Simulation summary

## amorphous In-Ga-Zn-O (In:Ga:Zn = 1:3:6), O atom (bonded to 1 In and 3 Zn; 2.70 Å from the defect) at an O vacancy (charge 0; the missing O was bonded to 1 Ga and 3 Zn; nearest metals Zn at 1.5 Å, Ga at 2.2 Å, Zn at 2.4 Å, Zn at 2.6 Å and Ga at 3.1 Å)
LAK on r2SCAN geometries results
remark: such values missed their lab check; a learned potential made the glass; it may ionize in a larger cell
C_Q (e²qQ/h) of ¹⁷O: -4.25 MHz

## amorphous In-Ga mixed oxide with a molar In-to-Ga ratio of 1:2, O atom (neighbours Ga at 1.85 Å (which has 4 O), Ga at 1.87 Å (4 O), In at 2.28 Å (6 O); 2.34 Å from the defect) at an O vacancy holding one H (charge +1; as H on metal; the missing O was bonded to 1 In and 2 Ga; nearest metals Ga at 1.9 Å, In at 2.3 Å, Ga at 2.5 Å, Ga at 2.8 Å and Ga at 3.5 Å)
LAK on r2SCAN geometries results
remark: such values missed their lab check; a learned potential made the glass
C_Q (e²qQ/h) of ¹⁷O: 5.19 MHz
quadrupolar asymmetry: 0.78

## amorphous In-Ga mixed oxide with a molar In-to-Ga ratio of 1:5, O atom (bonded to 4 Ga; 3.93 Å from the defect) at interstitial H (charge -1; as a hydroxyl; nearest metals Ga at 2.2 Å, Ga at 2.4 Å, In at 2.7 Å, In at 3.0 Å and Ga at 3.2 Å)
r²SCAN results
remark: such values missed their lab check; a learned potential made the glass; metals trap two of the electrons, and in HSE06 such forms are almost never as stable as charge +1; includes a lasting rearrangement of the glass
C_Q (e²qQ/h) of ¹⁷O: 2.68 MHz
quadrupolar asymmetry: 0.76

## amorphous In-Ga-Zn-O (In:Ga:Zn = 1:1:4), O atom (bonded to 1 In and 3 Zn; 3.20 Å from the defect) at an O vacancy (charge 0; the missing O was bonded to 4 Zn; nearest metals Zn at 1.6 Å, Zn at 1.7 Å, Zn at 1.8 Å, Zn at 1.8 Å and Ga at 3.5 Å)
r²SCAN results
remark: such values missed their lab check; a learned potential made the glass
C_Q (e²qQ/h) of ¹⁷O: -2.05 MHz
quadrupolar asymmetry: 0.89